Computed values

YCoZn11 (C2/m, no. 12)
functional: r²SCAN+rVV10
bulk modulus K: 103 GPa

Hf4FeBi2 (I4/mcm)
functional: r²SCAN
bulk modulus K: 84 GPa

Mn2RuSn3 (Cmmm)
functional: r²SCAN
bulk modulus K: 94 GPa

Mn2Pd5In (Pbam, no. 55)
functional: r²SCAN
bulk modulus K: 149 GPa

trigonal trimagnesium diarsenide
functional: r²SCAN
bulk modulus K: 59 GPa

TaCuGa2 (P4/mmm, no. 123)
functional: r²SCAN
bulk modulus K: 160 GPa

Sc15MoC8 (P3m1)
functional: r²SCAN
bulk modulus K: 86 GPa

α-LiAlO2 (R-3m)
functional: r²SCAN+rVV10
bulk modulus K: 159 GPa